Calculated properties

With PBE, we obtain for FeCsS2 (Immm) (+3% biaxial strain in the (001) plane) a largest local magnetic moment (spin contribution) of 2.894 μB, an E_strain of 6.841 meV atom⁻¹ and an average in-plane stress (tensile positive) of 1.094 GPa.
Calculations on Al2YLaO6 (P-3m1) with SCAN yield a calculated bandgap of 3.94 eV.